## ErBi2O4I (P4/mmm), neutral I-on-Bi antisite, 32-atom cell
GAM results
total spin moment per cell: 12 μ_B
largest atomic spin magnetic moment: 2.616 μ_B

## CuAg3 (P-6m2, hexagonal), (11-20)-oriented surface, 4.2 Å thick
HSEsol results
density of electronic states g(E) within roughly 0.2 eV on either side of the Fermi level: 0.239 states/eV per atom

## C40 titanium disilicide, (0001)-oriented surface, 8.7 Å thick
DFT-LDA results
WF: 4.07 eV
measured: TiSi2 (Fddd): work function = 3.95 eV

## neptunium dodecaboride (NpB12) (Fm-3m, cubic), (0 0 1)-oriented surface, 11.1 Å thick
PBEsol+SOC results
remark: doubtful
magnetic moment per atom: 0.15 μ_B/atom

## Pd7Co (Fm-3m, cubic)
OFR2 results
density of electronic states g(E) within roughly 0.4 eV on either side of the Fermi level: 1.460 states/eV per atom
spin polarization near the Fermi level: -45.33 %
largest atomic spin magnetic moment: 2.222 μ_B

## PdMoTiZr (F-43m, cubic), (1 1 0)-oriented surface, 6.8 Å thick
HSE06 hybrid DFT results
remark: doubtful: it includes the strain energy of another functional's geometry
surface energy σ: 2.22 J m⁻²

## InZr4GeN2 (P-6m2, hexagonal), neutral N_i center, supercell of 32 atoms
r2SCAN meta-GGA results
largest host-atom relaxation distance: 0.231 Å

## Pd3Ti3Ge2Si, film, in (10-10) orientation,, slab thickness of about 11 Å, indexed in the ordered cell, Ge atoms nearest the surface replaced with Sn
DFT (PBEsol) results
WF: 4.07 eV

## SnZn2As3 (Cc, monoclinic)
PET-MAD-S 1.6 (machine-learned potential) results
softest optical mode frequency at q = 0 (negative if unstable): 53.47 cm^-1

## Ac (Fm-3m)
r2SCAN meta-GGA results
density of electronic states g(E) within roughly 0.4 eV on either side of the Fermi level: 1.567 states/eV per atom
VRH shear modulus G: 10.02 GPa
E_VRH: 26.16 GPa
elastic stiffness constant C11: 29.55 GPa
elastic stiffness constant C12: 18.85 GPa
elastic stiffness constant C44: 15.24 GPa

## SnGe (R3m, rhombohedral), Al_Sn center (site 1 of 4), on 1 of 16 sublattice sites
r2SCAN meta-GGA results
lattice parameter a: 4.313 Å
lattice parameter c: 42.36 Å
mean dopant-site bond length (CN = 4): 2.558 Å
per-atom volume change ΔV/V0: -1.291 %

## TaNb4C5 (R-3m), neutral C vacancy (site 1 of 3), 40-atom cell, from the pure elements
DFT (PBEsol) results
ΔEf: 0.34 eV

## BiZrY (I4/mmm, tetragonal), (1 0 0)-oriented surface, 8.5 Å thick
HSE06 hybrid DFT results
calculated electronic band gap: 0.00 eV

## ZrBi2CaO6 (R3, rhombohedral), neutral Zr_Bi center (site 2 of 2), supercell of 30 atoms
WC results
remark: doubtful
calculated width of the largest electronic gap close to EF: 1.449 eV

## Y4SiSb2 (I-42d, tetragonal), Ti_Y center, on 1 of 16 sublattice sites
HSE06 hybrid DFT results
density of electronic states g(E) within roughly 0.4 eV on either side of the Fermi level: 0.475 states/eV per atom
spin polarization near the Fermi level: 21.84 %
total spin moment per cell: 8.544 μ_B
largest atomic spin magnetic moment: 1.737 μ_B

## AlLiSi2O6 (C222, orthorhombic), neutral Al_i center, relative to the pure elements, supercell of 40 atoms
HSE06 hybrid DFT results
ΔEf: 4.43 eV

## Fe6SiGe2 (P-62m, hexagonal)
HSE06 hybrid DFT results
density of electronic states g(E) within roughly 0.2 eV on either side of the Fermi level: 0.334 states/eV per atom
spin polarization near the Fermi level: -18.48 %
largest atomic spin magnetic moment: 2.895 μ_B

## Al2Hf2Si2C5 (R3m, rhombohedral)
OFR2 results
density of electronic states g(E) within roughly 0.4 eV on either side of the Fermi level: 0.151 states/eV per atom

## PdLa2O2 (I4/mmm, tetragonal)
HISS results
calculated energy of the lowest unoccupied state relative to the highest occupied state: 0.097 eV

## La2Ir2Ni (C2/m), Pt substituting for Ir, 1 in 12
HSE06 hybrid DFT results
density of electronic states g(E) within roughly 0.4 eV on either side of the Fermi level: 0.424 states/eV per atom

## B19 RhMo (Pmma, orthorhombic), (0 0 1)-oriented surface, 19.1 Å thick
DFT (PBEsol) results
density of electronic states g(E) within roughly 0.2 eV on either side of the Fermi level: 0.842 states/eV per atom

## CsKCdSn (Amm2), neutral Cs interstitial, 32-atom cell
DFT (PBEsol) results
calculated width of the largest electronic gap close to EF: 0.234 eV
calculated energy of the lowest unoccupied state relative to the highest occupied state: 0.000 eV

## Cu3Ni2Pt (Cm, monoclinic), (0 1 0)-oriented surface, 5.2 Å thick
HSE06 hybrid DFT results
calculated electronic band gap: 0.00 eV

## Pd3AuSn2Sb6 (R-3), (0001) surface, 3.8 Å film
r2SCAN meta-GGA results
surface energy σ: 0.43 J m⁻²

## Mo7Ag (C2/m)
r2SCAN meta-GGA results
lattice parameter a: 5.476 Å
lattice constant b: 8.907 Å
lattice parameter c: 5.485 Å

## Mo3WSe6Te2 (Cm, monoclinic), Bi_Se center (site 1 of 3), on 1 of 12 sublattice sites
DFT (PBEsol) results
remark: doubtful: the moment doesn't fit the electron count, so bands are partly filled on this k-mesh
total spin moment per cell: 0.703 μ_B
largest atomic spin magnetic moment: 0.161 μ_B

## PbBa4SeI2 (P2/m, monoclinic), S_I center (site 1 of 2), on 1 of 8 sublattice sites
r2SCAN meta-GGA results
lattice parameter a: 8.614 Å
lattice constant b: 4.900 Å
lattice parameter c: 8.744 Å
mean dopant-site bond length (CN = 6): 3.400 Å
per-atom volume change ΔV/V0: -1.955 %

## GdO2 (C2/m, monoclinic), (0 1 0)-oriented surface, 3.9 Å thick
DFT (PBEsol) results
magnetic moment per atom: 2.33 μ_B/atom

## RhMo2V3 (P4/mmm, tetragonal), (1 1 0)-oriented surface, 8.6 Å thick
HSE06 hybrid DFT results
density of electronic states g(E) within roughly 0.2 eV on either side of the Fermi level: 0.793 states/eV per atom

## TlAsSe3 (P21)
BEEF-vdW results
orientationally averaged effective hole mass (harmonic average): 0.649 m0

## Zn4Hg2SeTe5 (P3m1, trigonal), Sb_Zn center (site 1 of 4), on 1 of 12 sublattice sites
HSE06 hybrid DFT results
remark: doubtful
calculated width of the largest electronic gap close to EF: 0.604 eV

## Zn4S3Se (Cm, monoclinic)
r2SCAN meta-GGA results
calculated electronic band gap: 2.15 eV